Holes in K2ZnCr4O14·2H2O (P-1) was studied in HSE06 + SOC (remark: The holes are so heavy that they may hop rather than move in bands, which the calculation assumes), where its thermoelectric power at room temperature and a carrier density of 1e+18 cm⁻³ equals 721 uV/K, its thermoelectric power at room temperature and a carrier density of 1e+19 cm⁻³ equals 523 uV/K, its thermoelectric power at room temperature and a carrier density of 1e+20 cm⁻³ equals 326 uV/K and its thermoelectric power at room temperature and a carrier density of 1e+21 cm⁻³ equals 139 uV/K.